When SrTaO3 (No. 127) is calculated with HISS+SOC, the theoretical band gap is 0.0 eV.